Mo(C6H6)2(g) + 2/3 Si3H8(g) → MoSi2(s) + 2 C6H6(g) + 8/3 H2(g) was studied in rev-vdW-DF2 (remark: this method missed its lab check, putting depositions too far uphill), where its reaction energy (electronic) equals -3.39 eV, its reaction free energy ΔG(T = 200 °C, p_i = 1 bar for each gas) equals -5.08 eV, its reaction free energy ΔG(T = 300 °C, p_i = 1 bar for each gas) equals -5.41 eV and its reaction free energy ΔG(T = 400 °C, p_i = 1 bar for each gas) equals -5.74 eV. the 8-formula-unit CaTiO3 perovskite supercell with 6 Ba substituted for Ca and 6 Zr for Ti (SQS, no configurational averaging, zero stress, space group: P1, pseudocubic axes: a ≤ b ≤ c) was studied in DFT (LDA) (remark: not checked against measurements; the perovskite cell's tilts and polarity may come from its cation order), where its maximum angular distortion of the unit cell from 90° equals 0.1 degrees. Vacancy-assisted Sb migration in cubic hafnium monocarbide (Fm-3m) (C-site substitutional–vacancy pair, vacancy also on the C site) was studied in DFT (r2SCAN) (remark: not checked against measurements), where its solute–vacancy binding energy (positive = attractive) equals 0.20 eV. A Na_Al center in aluminum nitride (charge +1, spin 3/2, about C3v symmetry, nucleus: Al with 4 N at 1.87 to 1.91 Å, 1.91 Å from the atom with the most spin, mean of 3 alike) was studied in DD-PBE0 on HSE06 geometries, where its ²⁷Al C_Q equals 6.03 MHz and its spin density integrated over the atom's Voronoi cell equals 0.001 electrons. Within r2SCAN on r2SCAN+rVV10 geometries, a Zn atom (in HOZn; bonded to O, and to 2 O of the surface) of the adsorbed product of the step O-ZnEt* + OH → O-Zn(OH)* + Et (earlier: ZnEt2 binds at O-H and loses Et as C2H6) on hydroxyl-covered wurtzite-type ZnO(0001) bearing 5.6 bridge-bonded OH groups per square nanometer (areal coverage of 0.92 per square nanometer) (remark: the slab has an unscreened polarization field; the product may have lower forms) is found to have a ground-state Bader charge of Zn of 1.20 e, a Zn Bader charge (core-hole state, incl. hole charge) of 1.77 e and a Bader electrons gained by the adsorbate upon core-hole creation (overestimates the charge transfer) of 0.38. An O atom (bonded to 2 In and 1 Ga; 3.59 Å from the defect) at interstitial H (charge +1; as a hydroxyl; nearest metals Ga at 2.4 Å, Ga at 2.5 Å, Ga at 2.5 Å, Ga at 2.6 Å and In at 3.2 Å) in amorphous oxide of In and Ga in the atomic ratio 1:1 was studied in DFT (r2SCAN) (remark: not checked against measurements; a learned potential made the glass; without the cell's charged background, about 0.2 eV higher per unit of positive charge; with the core hole its sign may differ), where its O 1s binding energy shift in the initial-state approximation, relative to the O mean in the pristine film equals -0.25 eV and its O 1s BE shift (initial state only, same atom, defective minus pristine) equals 0.08 eV. Within r2SCAN molecular dynamics, the recoil ejection of O from the surface of unterminated rutile SnO2(110) (single trajectory, 7.515 eV given to the O on top of the slab (2 O-Sn bonds to the surface), directed 50° off the outward normal along a random unobstructed azimuth, 1.29 nm² lateral cell, 0 K) is found to have a backward pull on the O atom 9.06 fs into the trajectory of 2.87 eV/Å, a backward pull on the O atom 20.76 fs into the trajectory of 1.71 eV/Å, a backward pull on the O atom 39.56 fs into the trajectory of 0.42 eV/Å, a backward pull on the O atom 63.69 fs into the trajectory of 0.20 eV/Å and a backward pull on the O atom 93.25 fs into the trajectory of 0.09 eV/Å. Within G0W0@ωB97X-D3(BJ)//ωB97X-D3(BJ), gaseous GaBrI (name: bromoiodogallium) (remark: not checked against measurements) is found to have an E_B of occupied level 1 (numbered from the HOMO, degenerate levels grouped) of 8.6 eV, an E_B of occupied level 2 (numbered from the HOMO, degenerate levels grouped) of 10.1 eV, an E_B of occupied level 3 (numbered from the HOMO, degenerate levels grouped) of 10.3 eV, an E_B of occupied level 4 (numbered from the HOMO, degenerate levels grouped) of 11.1 eV, an E_B of occupied level 5 (numbered from the HOMO, degenerate levels grouped) of 11.3 eV and an E_B of occupied level 6 (numbered from the HOMO, degenerate levels grouped) of 11.4 eV. Within r2SCAN+rVV10//rev-vdW-DF2, an adlayer of Me-amd on Al/Cu-terminated θ-CuAl2(101) (1.88 nm² cell, Me-amd: N,N'-dimethylacetamidinate) (remark: not checked against measurements; the surface itself rearranges) is found to have a mean formation energy per adsorbate at 1.6 per nm², referenced to CH4(g), NH3(g) and H2(g) of 3.42 eV, a mean formation energy per adsorbate at 3.7 per nm², referenced to CH4(g), NH3(g) and H2(g) of 3.67 eV and a mean formation energy per adsorbate at 4.3 per nm², referenced to CH4(g), NH3(g) and H2(g) of 3.85 eV. Within r2SCAN+rVV10//rev-vdW-DF2, the reaction Mo((CH3)3CN)(N(CH3)2)2* → Mo((CH3)3CN)(N(CH3)2)* + N(CH3)2* on Si-terminated Mo5Si3(110) (remark: the same calculation in rev-vdW-DF2 missed its lab check; the barrier may be too low, as DFT didn't follow the whole path) is found to have an activation energy from the adsorbed reactant of 0.07 eV. The O atom (of those within 4 Å) whose 1s level changes most at an O vacancy (charge +2) in melt-quenched amorphous InGaZnO4 (quench rate 3 K/ps) was studied in r2SCAN ΔSCF (remark: not checked against measurements; a learned potential made the glass; without the cell's charged background, about 0.2 eV higher per unit of positive charge; some sites aren't minima in HSE06; some sites include a lasting rearrangement of the glass), where its O 1s ⟨ΔE_b⟩ over the 4 sites with bonds to 1 In, 1 Ga and 1 Zn (zero at the mean O binding energy of the film without defects) equals 0.10 eV and its O 1s ⟨ΔE_b⟩ over the 4 sites with bonds to 1 In, 1 Ga and 2 Zn (zero at the mean O binding energy of the film without defects) equals 0.33 eV. Within TASK on r2SCAN geometries, Se-substituted AlP (F-43m, P-site dopant fraction 6.25%, dopant concentration 1.5×10²¹ cm⁻³) (regularly spaced neutral dopants, constrained to the pristine r2SCAN cell, no SO coupling) (remark: the same calculation in HSE06 missed its lab check) is found to have a Fermi level position with respect to the valence band edge (E_F − E_v) of 3.008 eV, an optical (conductivity) effective mass of electrons of 0.417 m₀ and an unscreened plasma frequency of 2.24 eV. An O atom (bonded to 2 Ga and 1 Zn; 2.84 Å from the defect) at interstitial H (charge -1; as H on metal; nearest metals Zn at 1.7 Å, Ga at 1.7 Å, Zn at 2.8 Å, Ga at 3.1 Å and Ga at 3.1 Å) in amorphous oxide of Ga and Zn in the atomic ratio 5:1 was studied in DFT (r2SCAN) (remark: such values missed their lab check; a learned potential made the glass; usually not the lowest form at this charge), where its electric quadrupole coupling constant C_Q of the O-17 nucleus equals 6.08 MHz and its asymmetry parameter η of the electric field gradient tensor equals 0.45. a W vacancy near the interface of a-HfO2 on single-layer WSe2 (3.2 Å deep in single-layer WSe2 (interface 1), Se-coordinated site, CN = 6) was studied in HISS (remark: one site in one model; one charge is only metastable; the defect moves or rebonds away from this site; not converged with the cell's size; the same calculation in HSE06 missed its lab check), where its ε(+3/+2) − E_VBM (monolayer WSe2) equals -0.12 eV. The reaction S-S + CH3OH → S-OCH3 + H-S of one molecule with one S-S bond in amorphous-phase GeS2 (at one 2.06 Å bond picked as typical, with the attacked S bonded to 1 S and 1 Ge, and the leaving S to 2 S at an angle of 107° to the bond) was studied in rev-vdW-DF2 on r2SCAN+rVV10 geometries (remark: barely checked against measurements; a learned potential made the glass; probably about 0.2 eV too low, to judge by coupled cluster on molecules), where its energy of the transition state with respect to the separated reactants (free molecule and glass) equals 2.70 eV and its barrier height from the molecule's lowest-energy configuration adjacent to the bond equals 3.19 eV. Within r2SCAN on HSE06 geometries, Be on Ga's site next to Li on Ga's site in β-Ga2O3 (C2/m) (charge 0, spin 1/2, on the Ga site with 4 O at a mean 1.84 Å and the Ga site with 4 O at a mean 1.84 Å, about C1 symmetry, nucleus: Ga with 6 O at 1.94 to 2.08 Å, 1.96 Å from the atom with the most spin) is found to have a ⁶⁹Ga quadrupolar coupling constant C_Q of 11.2 MHz and a spin density integrated over the atom's Voronoi cell of -0.005 electrons. Within hybrid DFT (HSE06), Cr on La's site in hexagonal La2O3 (P-3m1) (net spin 4 μB at charge -1 and 5 μB at charge -2, in a metastable form at charge -1) (remark: one charge is never the lowest (negative U); the spin is unsure; such barriers missed their lab check, and real ones can be far lower) is found to have a height of the crossing point above the initial-state minimum in the configuration coordinate diagram, electron capture at q = -1 of 0.00 eV and an E_b (Marcus), electron capture, q = -1 of 0.02 eV. the arsenic vacancy near the interface between HfO2 and In-terminated InAs(001) (depth 8.1 Å into InAs from interface 1 (top cation-terminated InAs(001)/HfO2 interface), bonded to 4 In) was studied in hybrid DFT (HSE06) (remark: one site in one model), where its net spin polarization N↑ − N↓ in charge state +2 equals 1 μB, its shortest In-In distance across the vacancy in charge state +2 equals 4.47 angstrom and its largest Hirshfeld atomic magnetic moment, on In, in charge state +2 equals 0.37 μB. Mg-substituted wurtzite ZnS (33.3% cation-site substitution) (zero external stress, random alloy modelled by one Zn32Mg16S48 SQS, no domain walls) was studied in DFT (LDA) (remark: not checked against measurements), where its C11 equals 116 GPa, its C12 equals 61 GPa, its C13 equals 51 GPa, its C33 equals 131 GPa and its C44 equals 24 GPa. Within r2SCAN+rVV10, a shorted Hf0.5Zr0.5O2-based FeCAP (Pca21 phase, (111) orientation) with Ir(111) electrodes (film thickness 10 cation planes, chemically ordered alloy, face-centered cubic iridium strained in-plane to match the film, atomically sharp interfaces, single-domain state, P measured from cubic fluorite) (remark: this method missed its lab check; includes any change in the interface's bonding) is found to have an n-type Schottky barrier for P away from the electrode relative to P toward it of -0.15 eV and an effective screening length λ of -0.020 angstrom. Within DFT (r2SCAN), an O atom (bonded to 1 In and 2 Ga; 3.32 Å from the defect) at interstitial H (charge -1; as a hydroxyl; nearest metals Ga at 2.2 Å, Ga at 2.7 Å, Ga at 2.7 Å, Ga at 2.8 Å and In at 3.0 Å) in amorphous In-Ga-Zn oxide (In:Ga:Zn = 1:4:1) (remark: such values missed their lab check; a learned potential made the glass; metals trap two of the electrons, and in HSE06 such forms are almost never as stable as charge +1; includes a lasting rearrangement of the glass) is found to have an electric quadrupole coupling constant C_Q of the O-17 nucleus of 4.97 MHz and an asymmetry parameter η of the electric field gradient tensor of 0.72. A surface W atom (bonded to H and 10 W; level with the adsorbate-free surface's top heavy atom) beside intact adsorbed SiMe3(NEt2) on bare W(110) (coverage 0.88 per nm²) was studied in RPBE ΔSCF on r2SCAN+rVV10 geometries (remark: its lab check passed, but had no case like this), where its W 4f7/2 core-level binding energy (CLBE, Fermi-level reference, aligned to one measured peak) equals 31.16 eV and its XPS chemical shift of W 4f7/2 from the substrate component equals -0.23 eV. Within optB86b-vdW, a parallel bilayer of CdCl2 in AbC CaB stacking (sites labeled bottom to top, uppercase for anions and lowercase for cations) (remark: not checked against measurements) is found to have a stacking energy relative to AbC AbC of 63.48 meV per unit cell and an interlayer distance between facing atomic planes of 3.590 angstrom. the reaction Ru(acac)2(CO)2* → Ru(acac)(CO)2* + acac* on Ru(10-15) precovered with 5.9 Al per nm² (1.69 nm² cell, acac: acetylacetonate) was studied in harmonic transition-state theory on rev-vdW-DF2 (remark: this method missed its lab check on clean surfaces' barriers; the barrier may be too high, as the path starts above the reactants' lowest state; an earlier saddle may be higher; may be too fast, as any rise to the separated fragments isn't counted), where its decadic logarithm of the forward rate coefficient in s⁻¹ at 200 °C equals 6.8, its decadic logarithm of the forward rate coefficient in s⁻¹ at 300 °C equals 7.7, its decadic logarithm of the forward rate coefficient in s⁻¹ at 400 °C equals 8.4 and its log10 of the fraction of gas-phase collisions with the surface that lead to reaction at 300 °C equals 0.0. gaseous Fe(OAc)3 (name: tris(acetato)iron) was studied in B2GP-PLYP-D3(BJ)//ωB97X-D3(BJ) (remark: not checked against measurements), where its vertical EA equals 1.97 eV, its adiabatic electron affinity (AEA) equals 2.66 eV and its vertical electron detachment energy of the anion equals 3.44 eV. The reaction As-As + H2 → As-H + H-As of one molecule with one As-As bond in amorphous-phase As2Se3 (one 2.54 Å target bond screened for a low TS, attacked As coordinated by 2 Se and 1 As, leaving As coordinated by 2 Se and 1 As at 84° and 99° to the bond) was studied in PBE0-D3(BJ) on r2SCAN+rVV10 geometries (remark: barely checked against measurements; a learned potential made the glass; other bonds change too; probably about 0.2 eV too low, to judge by coupled cluster on molecules; the gap nearly closes, so one determinant may be unreliable), where its energy of the transition state with respect to the separated reactants (free molecule and glass) equals 2.13 eV and its barrier height from the molecule's lowest-energy configuration adjacent to the bond equals 2.22 eV. Within harmonic transition-state theory on r2SCAN+rVV10//rev-vdW-DF2, the dissociation of adsorbed AlH3(N(CH3)3) into adsorbed AlH3 and adsorbed N(CH3)3 on Mo(110) with 10.7 O nm⁻² preadsorbed (periodic surface cell of 1.12 square nanometres) (remark: the same calculation in rev-vdW-DF2 missed its lab check on clean surfaces' barriers; the layer has a lower arrangement that the search missed; the layer rearranges into a higher form than its reference, and a lower one may exist; only an estimate, as no saddle converged; may be too fast, as any rise to the separated fragments isn't counted; further bonds break past the saddle) is found to have a log10 of the reactive sticking probability at 300 °C, assuming no blocking by the layer of 0.0. The ligand transfer F* + AlCl(CH3)2 → Cl* + AlF(CH3)2, which hands Cl to the added Al atom (originally bonded to 5 F; already with 1 Cl in place of as many F) on AlF3/α-AlF3(01-12) with one AlF3 unit added (in-plane supercell area: 1.92 nm2) was studied in r2SCAN+rVV10 (remark: not checked against measurements), where its adsorption energy of the reactant in the initial state, negative when bound equals -2.21 eV, its E_rxn, isolated reactants to isolated products equals 0.33 eV, its reaction energy from the separated reactants to the adsorbed products, before desorption equals -2.49 eV and its energy of the desorbed gaseous product relative to its adsorbed state equals 2.82 eV. Ga on Mg's site in MgZn3Se4 (P-43m) (an ordered alloy) was studied in DFT (r2SCAN) (remark: this charge state isn't settled), where its closest gallium–selenium distance, charge state 0 equals 2.61 angstrom and its gallium displacement from the lattice site in the 0 charge state equals 0.01 angstrom. Within rev-vdW-DF2, N2O* on Ir(111) at an acac precoverage of 3.1 nm⁻² (1.61 nm² cell, acac: acetylacetonate) (remark: the layer has a lower arrangement that the search missed; the search may have missed a lower arrangement of the layer; a rough estimate, and no saddle) is found to have a molecular penetration barrier of the covering layer, gas-phase reference of 0.25 eV. an N vacancy with added H near the interface of Si3N4 on the polar faces of GaN (1.2 Å into the amorphous Si3N4 from interface 1, the Ga face, (0001), of GaN against Si3N4) was studied in DFT (r2SCAN) (remark: one site in one model; not checked against measurements), where its E_b(H) at constant q = +1 (vs. free H atom, E_b > 0 means bound) equals 2.21 eV, its E_b(H) at constant q = 0 (vs. free H atom, E_b > 0 means bound) equals 3.02 eV and its energy cost of removing the bound H as a free atom with E_F at the conduction band edge of GaN equals 2.97 eV. A Mo_Al center in hexagonal vanadium aluminum carbide (P63/mmc) was studied in RPBE on r2SCAN geometries (remark: not checked against measurements), where its defect formation energy of dissolved Mo, chemical potentials fixed by bulk Mo and bulk Al equals 1.08 eV.